- amorphous Ga-Zn-O with Ga:Zn = 1:2, H atom (of a hydroxyl; nearest O at 0.969 and 2.31 Å; its O has Ga at 1.92 Å (which has 4 O), Zn at 1.98 Å (4 O)) at interstitial H (charge -1; as a hydroxyl; nearest metals Ga at 2.3 Å, Zn at 2.4 Å, Ga at 2.7 Å, Ga at 2.8 Å and Zn at 2.9 Å): r²SCAN (remark: such values missed their lab check, which had only other elements; a learned potential made the glass; metals trap two of the electrons, and in HSE06 such forms are almost never as stable as charge +1) quadrupole coupling C_Q of ²H 0.288 MHz, field-gradient asymmetry η 0.06